Simulation summary

PBEsol run on Zn4S2SeTe (Pm, No. 6), uniaxial strain ∥ [100]: +1.6% finished: strain energy per atom = 1.897 meV/atom, uniaxial stress σ (positive in tension) = 1.732 GPa